DFT results

DD-RSH-CAM run on TeZn, scandium on the zinc site (Sc_Zn) finished: shortest Sc–Te separation, defect charge +1 = 2.74 Å, Δr(Sc) from the lattice site, q = +1 = 0.10 Å, shortest Sc–Te separation, defect charge 0 = 2.78 Å, Δr(Sc) from the lattice site, q = 0 = 0.03 Å, shortest Sc–Zn separation, defect charge -1 = 2.69 Å, Δr(Sc) from the lattice site, q = -1 = 0.33 Å